{"formula": "Hf2TiInC", "sg": "P4/mmm", "xc": "SCAN", "mean density of states in a window of roughly ±0.2 eV centred on EF [states/eV per atom]": 0.658}